Formula, Symmetry, Method, Mean refractive index change per unit pressure [10⁻³ per GPa], Largest stress-optical coefficient [per TPa], Highest AO figure of merit for longitudinal acoustic waves [10⁻¹⁵ s³/kg], Maximum Brillouin figure of merit n⁷p²/(ρv) [10⁻⁹ m² s/kg]
ordered AlSb₀.₂₅As₀.₇₅, "Pmn2₁, No. 31", r2SCAN+rVV10, -7.56, 14.94, 8.90, 35.4